Q: What does binary-encounter-Bethe (BEB) theory on G0W0 levels//ωB97X-D3(BJ) give for gaseous SnMe3(NHMe) (name: trimethyl(methylamido)tin) (remark: this method missed its lab check)?
A: The maximum of the total ionization cross section σ_ion(E) for electron collisions is 20.0 Å².

Task: estimate the HSE result for a Si–Be defect pair (Si_C–Be_C) in diamond (C) (charge -1, spin 1/2, about C3v symmetry, nucleus: C with 3 C at 1.52 Å and 1 Si at 1.75 Å, 1.75 Å from the atom with the most spin, mean of 3 alike).
Answer: A(¹³C) principal value (smallest in magnitude) 7.32 MHz, ¹³C hyperfine principal value A2 (intermediate in magnitude) 7.39 MHz, largest-magnitude principal value of the ¹³C hyperfine tensor 14.1 MHz and core contribution to A_iso(¹³C) -1.30 MHz

Q: What does rev-vdW-DF2//r2SCAN+rVV10 give for hexafluoroacetylacetone (enol) adsorbed on Si(100)-(2×1), with one NH2 and one H on each dimer, and every NH2 on the same side of the row (coverage 0.85 per nm², reacted: 1 of its O on 1 Si, 1 of its C on 1 Si, inserted into a surface bond, and in the surface 1 Si-Si bond opened) (remark: not checked against measurements; other products may be lower)?
A: The reactive adsorption energy from the gas (negative if exothermic) is -1.40 eV.

Task: estimate the HSE result for a vacancy–W defect pair (V_O–W_Hf) in monoclinic HfO2 (space group P21/c) (charge -2, spin 1, on the O site with 3 Hf at a mean 2.08 Å, about C1 symmetry, nucleus: O with 2 Hf at 2.03 to 2.14 Å and 1 W at 2.06 Å, 2.06 Å from the atom with the most spin) (remark: the ground state is unsure).
Answer: ¹⁷O isotropic hyperfine coupling constant 0.30 MHz, ¹⁷O dipolar hyperfine coupling T (A∥ = a_iso + 2T) 3.22 MHz, ¹⁷O quadrupole coupling constant -2.23 MHz, electric field gradient asymmetry parameter 0.59, net unpaired spin inside the atomic Voronoi polyhedron 0.119 electrons and PAW-sphere p spin population of the atom 0.035 electrons

Task: estimate the r2SCAN+rVV10 result for the reaction OH* + aniline → NHPh* + H2O (surface group's replacement) on hydroxylated (0001) surface of hexagonal La2O3 with 10.0 OH groups per nm² (1.20 nm² cell) (remark: not checked against measurements; a higher saddle may lie on the way; a more strongly bound state lies off this path; the barrier may be largely the molecule's release from another site; the product isn't quite the equation's; the saddle covers only part of the step; the saddle may be that of another motion).
Answer: ΔE‡ (from the adsorbed state) 0.93 eV and overall barrier height, largest energy difference between any state and a later, higher one, counting desorption 1.60 eV

Q: What does GGA-PBEsol give for wurtzite AlN doped with Y (25% of all cation sites), with the dopants filling adjacent c-planes in sequence (stress-free, Al36Y12N48 cell, lowest unconstrained path found for polarization reversal in 48 formula units) (remark: not checked against measurements)?
A: The transition-state energy for polarization switching, relative to the initial polar state is 35.2 meV per formula unit.

Task: estimate the r2SCAN with a full core hole result for an O atom (neighbours Zn at 1.99 Å (which has 3 O), Zn at 2.06 Å (4 O), In at 2.12 Å (5 O), In at 2.19 Å (6 O); 2.0 Å from the defect) at an O vacancy (charge 0; the missing O was bonded to 3 In and 1 Zn; nearest metals In at 1.8 Å, In at 2.0 Å, Zn at 2.5 Å, In at 2.7 Å and In at 3.5 Å) in amorphous ternary oxide containing indium and zinc in a mole ratio of 1 to 3 (1 eV broadening, energy scale calibrated to ZnO's measured peak) (remark: such values missed their lab check; a learned potential made the glass; it may ionize in a larger cell).
Answer: leading-edge position of the O K-edge XAS at σ_abs = 0.25 Mb 531.66 eV, O K-edge XAS centroid (528–548 eV) 538.48 eV, O K-edge XAS peak position (1st of 3 peaks) 533.9 eV, absorption peak position E_peak at the O K edge (peak 2 of 3) 539.3 eV and photon energy at the 3rd of 3 O K-edge absorption maxima 543.5 eV

Task: estimate the HSE06 (partly with r2SCAN force constants) + T-matrix and Boltzmann transport result for interstitial Fe in beta-Si3N4 (space group P63/m) (neutral, 2 unpaired electrons, 1e20 defects/cm³, averaged over directions) (remark: the same calculation in r2SCAN missed its lab check; leaves out scattering by the defect's spin or reorientation; may not be converged in the phonon mesh; this method makes the pure crystal's conductivity far too high).
Answer: κ_lat at 300 K with boundary scattering (L = 20 nm) 21.2 W/(m K), κ_lat at 300 K with boundary scattering (L = 100 nm) 48.3 W/(m K) and κ_lat at 300 K with boundary scattering (L = 1000 nm) 88.5 W/(m K)

Q: What does HSE06+D3(BJ)//r2SCAN+rVV10 give for a lone Cl ad-atom directly on GaN(10-10), with no layer in between (remark: not checked against measurements)?
A: The atomic adsorption energy with respect to the isolated atom (negative means binding) is -2.861 eV.

Q: What does PBEsol on HSE06 geometries give for Tc substituting for Al in sapphire (Al2O3) (charge 0, spin 1, about C1 symmetry, nucleus: Tc with 6 O at 2.00 to 2.06 Å, part of the defect and with the most spin) (remark: not checked against measurements)?
A: The CQ(⁹⁹Tc) is -55.2 MHz.

Task: estimate the RPBE on r2SCAN geometries result for Ir diffusing by the vacancy mechanism in AlNi (space group Pm-3m) (starting from Ir on Al's site and a vacancy of Al, whose lowest pair has Ir moved to Ni's site) (remark: not checked against measurements; a lower, disordered structure isn't counted; an upper bound; activation energies built on it missed their lab check).
Answer: Em (3D) 1.99 eV and highest transition-state energy among the impurity hops, referenced to the ground-state impurity–vacancy complex 1.10 eV

Task: estimate the r²SCAN result for BN (space group P63mc) (wurtzite structure, in tension along [2-1-10], other stresses relaxed).
Answer: ε_trans along [0001] at ε_axial = +1% 0.0 %, ε_trans along [0001] at ε_axial = +2.5% -0.1 %, ε_trans along [0001] at ε_axial = +5% -0.2 %, ε_trans along [0001] at ε_axial = +7.5% -0.4 %, ε_trans along [0001] at ε_axial = +10% -0.5 % and ε_trans along [0001] at ε_axial = +12.5% -0.6 %

Q: What does r2SCAN ΔSCF on r2SCAN+rVV10 geometries give for an O atom (bonded to C, and to Ti of the surface; one of 4 alike) of intact adsorbed dicobalt hexacarbonyl tert-butylacetylene on clean C54 TiSi2(001) surface (coverage 0.64 per nm²) (remark: not checked against measurements; the thin slab distorts; the surface is metastable, as it has a lower form; partly dissociated, with a bond stretched by over 18%)?
A: The ΔEB(O 1s) + Φ(adsorbate-free surface), relative to gaseous Co2(CO)6(HC≡CtBu), O bonded to C is -5.06 eV, the initial-state part of the O 1s shift (relative to O bonded to C in gaseous CCTBA, after adding the adsorbate-free surface's work function) is -2.11 eV and the final-state (screening) part of the O 1s shift (relative to O bonded to C in gaseous CCTBA, after adding the adsorbate-free surface's work function) is -2.95 eV.

Task: estimate the HSE result for Au on Hf's site in HfZrO4 (space group Pc) (net spin 1 μB at charge -4 and 0 μB at charge -5, in a metastable form at charge -4) (remark: one charge is never the lowest (negative U); it has rearranged away from the named sites; an unsure charge correction; such barriers missed their lab check, and real ones can be far lower).
Answer: electron capture barrier Eb (classical, CCD, initial charge state q = -4) 0.17 eV and Marcus barrier for electron capture in charge state -4 0.18 eV

Q: What does HSE give for Ga on Zr's site next to Ga on Zr's site in monoclinic ZrO2 (space group P21/c) (charge -1, spin 1/2, about C1 symmetry, nucleus: Ga with 4 O at 1.91 to 1.94 Å, part of the defect, 2.61 Å from the atom with the most spin) (remark: this charge is never the stable one; the isotropic part lacks core polarization)?
A: The ⁶⁹Ga isotropic hyperfine coupling is -46.7 MHz and the b(⁶⁹Ga) (axial hf term, A∥ = a + 2b) is -1.01 MHz.

Q: What does r²SCAN give for an O atom (bonded to 4 In; 2.24 Å from the defect) at interstitial H (charge +1; as a hydroxyl; nearest metals In at 2.5 Å, In at 2.5 Å, In at 2.6 Å, In at 2.9 Å and Ga at 3.0 Å) in amorphous ternary oxide containing indium and gallium in a mole ratio of 2 to 1 (remark: such values missed their lab check; a learned potential made the glass)?
A: The ¹⁷O NMR quadrupolar coupling parameter C_Q is -2.70 MHz and the quadrupolar asymmetry parameter ηQ is 0.89.

Q: What does r2SCAN on r2SCAN+rVV10 geometries give for a surface N atom (bonded to 3 Al, and to Ti of the adsorbate; 0.1 Å above the adsorbate-free surface's top heavy atom) beside the adsorbed product of the step TiCl4 → TiCl3* + Cl* on bare AlN(10-10) (coverage 1.08 per nm²) (remark: the product may have lower forms)?
A: The net Bader charge of the nitrogen atom in the ground state is -2.21 e and the q_Bader(N) with the core hole (hole charge included) is -1.69 e.

Q: What does optB86b-vdW on r2SCAN geometries give for Fe diffusing by the vacancy mechanism in Al3Ni2 (space group P-3m1) (on Ni's site, paired with a vacancy of Ni, rich limits set by the pure elements or spontaneous vacancies, ignoring other compounds) (remark: the same calculation in r2SCAN missed its lab check; the whole cell distorts, so it may depend on the cell's size; diffusion in real samples may be far faster)?
A: The diffusion activation energy at the equilibrium vacancy concentration under Ni-rich conditions is 4.57 eV and the diffusion activation energy at the equilibrium vacancy concentration under Al-rich conditions is 3.02 eV.

Task: estimate the optB88-vdW//rev-vdW-DF2 result for CH2CHCH* on Al/Rh-terminated RhAl(110) precovered with 4.0 Al(CH3)/nm² (1.01 nm² cell) (remark: the same calculation in rev-vdW-DF2 missed its lab check on clean surfaces).
Answer: formation energy with CH4(g) and H2(g) as reference states 3.32 eV and change in E_ads with respect to the pristine surface (positive = less strongly bound) 0.06 eV

Q: What does r2SCAN+rVV10 give for Cr substituting for Mg in ordered Mg0.5Zn0.5Se (space group P-4m2) (an ordered alloy)?
A: The no. of unpaired e⁻ (charge +2) is 2, the no. of unpaired e⁻ (charge +1) is 3, the no. of unpaired e⁻ (charge 0) is 4, the no. of unpaired e⁻ (charge -1) is 5, the local magnetic moment on the Cr atom in charge state +2, within its PAW sphere is 2.33 μ_B and the local magnetic moment on the Cr atom in charge state +1, within its PAW sphere is 2.91 μ_B.

Task: estimate the r2SCAN+rVV10 result for CoCp(CO)2 adsorbed on α-cristobalite SiO2(101) with 4.9 Si-CH3 per nm² (coverage 0.61 per nm², intact).
Answer: surface preparation energy (distortion to the adsorption geometry) 0.05 eV, adsorbate preparation energy 0.00 eV, adsorbate-surface interaction energy relative to the deformed fragments -0.54 eV and nonlocal dispersion component of E_ads -0.36 eV

Q: What does HISS give for F substituting for As in GaAs (net spin 1 μB at charge +1 and 0 μB at charge 0) (remark: one charge is never the lowest (negative U); it has rearranged away from the named sites; one vibration describes it poorly; from an extrapolated curve; such barriers missed their lab check, and real ones can be far lower)?
A: The Marcus barrier for electron capture in charge state +1 is 0.01 eV, the ΔEb for hole capture, q = 0 (classical, from potential energy curves along the configuration coordinate) is 0.07 eV and the activation barrier for capture of a hole at charge 0, Marcus model is 0.03 eV.

Q: What does r²SCAN give for O interstitial near the amorphous HfO2/amorphous InGaZnO4 interface (0.7 Å into the amorphous InGaZnO4 from interface 1, bonded to 1 In + 1 O at charge +1, bonded to 1 Ga + 1 In + 1 Zn at charge -2) (remark: one site in one model; a metastable level in HSE06; the glass itself may hold the carrier; includes a wider rearrangement of the stack; the defect moves or rebonds away from this site; not converged with the cell's size; its depth differs with its charge; the same calculation in HSE06 missed its lab check)?
A: The -1/-2 CTL referenced to the VBM of amorphous InGaZnO4 is 1.21 eV.

Q: What does a mean-field microkinetic model on rev-vdW-DF2 (worse than guessing on published processes) give for the thermal Co(EtCp)2 + N2O ALD process for Co on the Co(0001) surface (doses: 10 Pa for 2 s then 100 Pa for 10 s, with 5 s purges) (remark: this model missed its lab check; may miss an oxide, with no Hubbard U; the model has no sink for the precursor's carbon, so any that stays limits growth; no sign that the precursor is stable; saturation is unsure, as dense layers rebuild the surface; rests on which adsorbates are assumed to crowd each other; the precursor may go on decomposing, so the real window may end far lower; the film may be impure)?
A: The top of the ALD temperature window over a 50 to 400 °C sweep is 400 °C.

Task: estimate the HSE06 ΔSCF result for an Al atom (bonded to 4 O at 1.72 to 1.80 Å; 2.0 Å from the defect's centre; 3.2 Å into the amorphous Al2O3 from the interface) at an O vacancy with added 2 H (charge +4; 2.4 Å into the amorphous Al2O3 from the interface) in a stack of a-Al2O3/a-SiO2 stack (remark: atoms' shifts narrowly missed their lab check; one small model of the interface; includes a wider rearrangement of the stack; an unsure alignment; atoms move off their sites; the passivant doesn't stay bonded at the defect; the frozen core made Al's shifts 12% off in test molecules).
Answer: ΔBE(Al 2p) vs. the interior mean of defect-free amorphous Al2O3 1.64 eV

Task: estimate the rev-vdW-DF2 result for the reaction Ru(CH2CHCHCH2)(PhEt)* + O* → Ru(cyclo[C(CHCH3)CHCHCHCHCH])(CH2CHCHCH2)* + OH* on Ru(0001) (PhEt: ethylbenzene) (remark: this method puts whole depositions too far uphill; a bond is so stretched that an adsorbate may be little more than its pieces; an adsorbate's ring lies on the surface, and has nearly left its metal).
Answer: reaction energy E_rxn, non-interacting separate adsorbates -0.35 eV

Task: estimate the HSE06 on r2SCAN geometries result for a Ga atom (bonded to 5 O; 2.10 Å from the defect) at an O vacancy (charge +2; the missing O was bonded to 4 Ga; nearest metals Ga at 2.1 Å, Ga at 2.1 Å, Ga at 2.3 Å, Ga at 2.4 Å and Ga at 3.1 Å) in glassy Ga2O3 (remark: such values missed their lab check; a learned potential made the glass).
Answer: ⁷¹Ga NMR quadrupolar coupling parameter C_Q 19.3 MHz

Q: What does r2SCAN+rVV10 give for a surface Ir atom (bonded to 9 Ir, and to Mo of the adsorbate; 0.2 Å above the adsorbate-free surface's top heavy atom; one of 2 alike) beside the adsorbed product of the step MoCl4* → MoCl3* + Cl* (earlier: MoCl5 dissociates at its bond to Cl) on bare Ir(111) (coverage 0.98 per nm²) (remark: the product may have lower forms)?
A: The min. Ir-Ir bond distance is 2.63 Å, the Ir-Ir bond length (max) is 2.90 Å and the length of the Ir-Mo bond to the adsorbed species is 2.41 Å.

Q: What does G0W0@ωB97X-D3(BJ)//ωB97X-D3(BJ) give for gaseous Mg(EtCp)2 (name: bis(ethylcyclopentadienyl)magnesium) (remark: not checked against measurements)?
A: The ionisation energy of occupied level 8, counted from the highest, degenerate levels grouped is 13.3 eV, the ionisation energy of occupied level 9, counted from the highest, degenerate levels grouped is 13.6 eV, the ionisation energy of occupied level 10, counted from the highest, degenerate levels grouped is 14.5 eV, the ionisation energy of occupied level 11, counted from the highest, degenerate levels grouped is 15.1 eV, the ionisation energy of occupied level 12, counted from the highest, degenerate levels grouped is 15.6 eV and the ionisation energy of occupied level 13, counted from the highest, degenerate levels grouped is 16.5 eV.

Q: What does LAK + Landauer transport give for the L12 Al3Sc(111) / one sheet of h-BN / L12 Al3Sc(111) junction (listed from the bottom up, matched at 3:16:3 surface cells, each crystal's close-packed rows turned from the last one's by 30° then 30°, the two leads aligned, taking the sheet's zigzag rows) (remark: the same calculation in r2SCAN missed its lab check on sharp joins of pure metals; an idealized interface; may not be converged)?
A: The area-specific resistance is 42.1 fΩ m², the electron reflection coefficient R (mean) is 95.8 % and the specific Landauer conductance (per unit area) is 0.02273 ×10¹⁵ S/m².

Task: estimate the r2SCAN+rVV10 result for a SnS2 monolayer on a polar single-layer CuGaP2Se6 substrate (√3×√3 on 1×1 cells, rotated by 30°, the polar layer strained to fit, as the polar layer's dipole switches from away from SnS2 to toward it) (remark: not checked against measurements).
Answer: ΔE -1.31 meV/Å^2, ESP step change (top-side vacuum minus bottom-side vacuum) 0.640 V, conduction-band offset shift Δ[Ec(SnS2) − Ec(polar layer)] -0.250 eV and change in the interlayer electrostatic potential offset (mean over SnS2 atoms minus mean over polar-layer atoms) 0.290 V

Task: estimate the rev-vdW-DF2 result for the surface reaction SiH3N(CH3)2* → SiH2N(CH3)2* + H* on CsCl-type RuSi (110), Ru/Si-terminated, carrying 7.2 Cl per nm² beforehand (0.97 nm² cell) (remark: the barrier may be too high, as the path starts above the reactants' lowest state; the surface itself rearranges; the layer rearranges into a higher form than its reference, and a lower one may exist).
Answer: r(Si···H) of the scissile bond in the transition structure 2.19 Å, magnitude of the imaginary vibrational wavenumber at the saddle point, slab kept rigid 581 cm^-1, net Bader charge of the adsorbate at the transition state 0.07 e and ZPE correction to Ea,fwd -0.08 eV